gas-phase dissociation BMe2 → BMe + CH3 by CCSD(T)//ωB97X-D3(BJ) (remark: not checked against measurements) => bond dissociation energy D_0 3.04 eV
the gas-phase dissociation InMeBr2 → InBr2 + CH3 by PBE0-D3(BJ)//ωB97X-D3(BJ) (remark: not checked against measurements) => bond dissociation energy D_0 2.49 eV